Simulation summary

crystal  case  theory  remark  smallest bonded Rh–Rh distance [Å]  upper end of the Rh–Rh bond-length range [Å]  r(Rh_surf–N_ads) [Å]
bare Rh(111)  surface Rh atom (bonded to 9 Rh, and to N of the adsorbate; 0.1 Å above the adsorbate-free surface's top heavy atom; one of 2 alike) beside the adsorbed product of the step SiMe3* → SiMe2* + Me* (earlier: SiMe3(NMe2) dissociates at its bond to NMe2), coverage 1.01 per nm²  r2SCAN+rVV10  the product may have lower forms  2.60  2.75  2.09